Within HSE06, CrO(PO4) (space group P-1) is found to have a maximum magnitude of the atomic-sphere moment μ(Cr) of 0.86 μB and a maximum magnitude of the atomic-sphere moment μ(O) of 0.22 μB.
Y2RuIrGa4 (space group Amm2) was studied in r²SCAN, where its resistivity–mean free path product along the worst axis equals 16.2 ×10⁻¹⁶ Ω m².